Calculated properties

Formula	Space group	Method	Volume [Å³ per atom]
HfS<sub>16</sub>Sn<sub>3</sub>Zr<sub>4</sub>	C2/m, #12	PBE+D3(BJ)	22